Computed values

Compound  Space group  Functional  Result
Cd3BeSe4 (cadmium beryllium selenide)  P-43m  TASK  theoretical TASK lowest direct band gap minus fundamental band gap 0.00 eV
silicon monoselenide  Cmc2_1  r²SCAN+D4  aa component of the lattice thermal conductivity tensor at 300 K (BTE with r2SCAN force constants) 15.09 W/(m·K); κL along b at 300 K (r2SCAN, phonon BTE) 1.14 W/(m·K); c-axis lattice thermal conductivity at 300 K from the Boltzmann transport equation with r2SCAN 13.92 W/(m·K); r2SCAN BTE 4ph share of heat-carrying phonon scattering at T = 300 K 16.5 %; cutoff MFP giving half of the total lattice thermal conductivity at 300 K by the BTE with the r2SCAN meta-GGA 21.9 nm; r2SCAN-BTE orientationally averaged lattice thermal conductivity at 300 K in the isotopically pure limit 10.41 W/(m·K)
NaMnVO4  Pnma  r²SCAN+U  density 3.70 g/cm^3; ΔE vs. competing phases -14 meV per atom
titanium monoboride  Pnma  DFT-r2SCAN  spin polarization of the current (negative for minority spin) 0.00 %; smallest principal plasma frequency 3.32 eV; largest principal value of the plasma frequency tensor 5.95 eV; electron mean free path–resistivity product λρ_0 10.6 10⁻¹⁶ Ω m²; (ρλ)_min (best transport axis) 5.9 10⁻¹⁶ Ω m²; resistivity × electron MFP, worst axis 18.3 10⁻¹⁶ Ω m²